Computed values

According to HSE06, the (001) surface of ScCu2Si (Cmcm, #63) (9.5 Å film) (remark: doubtful) has an E_vac − EF of 3.89 eV.
According to PBEsol, a Te-for-P substitution (Te_P) in Ta4CoP (I422, #97) (1 in 4) has a substitutional energy of 3.50 eV.
At the TM level, the (100) surface of Ca2MgRh2 (P4/mbm, #127) (10.4 Å film) shows an E_vac − EF of 3.04 eV.
According to GAM, the (010) surface of Nb10C7 (C2/m, #12) (15.5 Å film) has an E_vac − EF of 3.38 eV.